{"formula": "LaCo3", "sg": "R-3m", "xc": "r2SCAN", "⟨ε2^inter⟩ (800–2500 nm)": 30}
{"formula": "LaYMn4Ge4", "sg": "P4/mmm", "xc": "r2SCAN", "nearest-neighbour spacing d(Ge–Ge) [Å]": 2.50, "first-neighbor distance r(Mn–Ge) [Å]": 2.51, "first-neighbor distance r(Y–Ge) [Å]": 3.19, "first-neighbor distance r(La–Ge) [Å]": 3.23}
{"formula": "LiSrScBr6", "sg": "P-31c", "xc": "r²SCAN+rVV10 shifted to the HSE06 gap", "static refractive index n(0)": 1.85, "electronic dielectric constant": 3.43, "refractive index n (λ = 589 nm)": 1.90, "optical anisotropy Δn in the long-wavelength limit": 0.004, "double refraction for 589 nm light": 0.003, "constringence": 25}
{"formula": "ScTaCoRu", "sg": "F-43m", "xc": "r2SCAN", "density of states at the Fermi level [per eV per atom]": 0.33}